phosphorus pentasulfide (P2S5) (space group Fdd2, no. 43) by TASK → theoretical TASK band gap indirectness (E_dir − Eg) 0.04 eV
β-VO(PO4) (space group Pnma) by TASK → theoretical TASK band gap indirectness (E_dir − Eg) 0.07 eV
BeP2S6 (space group I-42d) by TASK → theoretical TASK band gap indirectness (E_dir − Eg) 0.01 eV